crystal & symmetry & functional & theoretical smallest direct band-gap energy E$_{g}$,dir [eV] \\
\hline
rhombohedral ScGdN$_{2}$ & R$\bar{3}$m, rhombohedral & HSE06 & 1.02 \\